Computed values

LDA gives ZrNbFe2As2 (Pmn21) a density of states N(E) averaged over approximately E_F ± 0.4 eV of 0.754 states/eV per atom.